DFT results

1. SrZrPt₂Bi₂ (R3m, #160): PET-MAD-S 1.6 (machine-learned potential) bulk elastic modulus 65 GPa
2. Si₃P₄ (P31c, #159): PET-OMat-S (machine-learned potential) bulk elastic modulus 63 GPa
3. CoCuIn2 (P4/mmm): SevenNet-l3i5 (machine-learned potential) (remark: not the ground state; doubtful: it relaxed to a cell whose proportions differ from the given one's by over 8%) bulk elastic modulus 107 GPa
4. ScAlN2 (P3m1): SevenNet-l3i5 (machine-learned potential) bulk elastic modulus 154 GPa
5. hcp Hf (P63/mmc): PBE bulk elastic modulus 108 GPa; vs lab value: bulk modulus = 109 GPa (hcp, polycrystal, 298 K)
6. Ru₂PtIrSi₄ (Pm, #6): MACE-MPA-0 (machine-learned potential) bulk elastic modulus 192 GPa
7. sulvanite-type Cu₃TaTe₄: PBE bulk elastic modulus 29 GPa
8. AlN: PBE bulk elastic modulus 193 GPa; vs lab value: bulk modulus = 210 GPa (wurtzite, 300 K, adiabatic, derived from single-crystal stiffnesses)